Ta$_{5}$W$_{4}$Pt(110) slab (#123), 9.1 Å thick film by DFT-PBEsol -> surface energy σ 2.88 J/m2
Hf$_{4}$AlC$_{2}$Se(11-20) slab (#187), 8.3 Å thick film by vdW-DF3-opt1 (remark: doubtful: it includes the strain energy of another functional's geometry) -> surface energy σ 2.40 J/m2
K2PdS2 (Cmc21), (010) surface, 5.7 Å film by DFT-r2SCAN -> surface energy σ 0.39 J/m2
ScGeTaO$_{6}$(100) slab (#102), 9.3 Å thick film by DFT-HSE06 -> surface energy σ 1.05 J/m2
TiNb$_{2}$(001) slab (#63), 9.5 Å thick film by DFT-PBEsol -> surface energy σ 2.12 J/m2
Pt$_{2}$Ni$_{2}$Cu$_{5}$Al(100) slab (#5), 8.4 Å thick film by r2SCAN+rVV10 (remark: doubtful: it includes the strain energy of another functional's geometry) -> surface energy σ 1.95 J/m2
CsRb$_{4}$Br$_{5}$(110) slab (#139), 13.9 Å thick film by PET-OMat-S (machine-learned potential) -> surface energy σ 0.08 J/m2
epsilon-Ti$_{2}$N(101) slab, 10.2 Å thick film by SevenNet-l3i5 (machine-learned potential) -> surface energy σ 1.71 J/m2
La$_{2}$PdGe$_{2}$(010) slab (#12), 8.8 Å thick film by rev-vdW-DF2 (remark: doubtful: it includes the strain energy of another functional's geometry) -> surface energy σ 1.30 J/m2
Sc4TiIn5 (P4/mmm), (110) surface, 6.6 Å film by HISS (remark: doubtful: it includes the strain energy of another functional's geometry) -> surface energy σ 1.16 J/m2
LaYNi4Sn2 (P-6m2), (11-20) surface, 10.9 Å film by DFT-HSE06 (remark: doubtful: it includes the strain energy of another functional's geometry) -> surface energy σ 1.38 J/m2
HfZr2NbN4 (P4/mmm), (110) surface, 9.0 Å film by HSE03 (remark: doubtful: it includes the strain energy of another functional's geometry) -> surface energy σ 1.43 J/m2
ScNiC2 (P4/nmm), (100) surface, 6.7 Å film by DFT-HSE06 (remark: doubtful: it includes the strain energy of another functional's geometry) -> surface energy σ 2.14 J/m2
MgYScAl(110) slab (#216), 10.0 Å thick film by DFT-HSE06 (remark: doubtful: it includes the strain energy of another functional's geometry) -> surface energy σ 1.20 J/m2
Ru(11-20) slab (#166), 6.7 Å thick film by DFT-HSE06 (remark: doubtful: it includes the strain energy of another functional's geometry) -> surface energy σ 3.57 J/m2
Sc$_{2}$C(10-11) slab (#166), 14.1 Å thick film by HISS (remark: doubtful: it includes the strain energy of another functional's geometry) -> surface energy σ 1.79 J/m2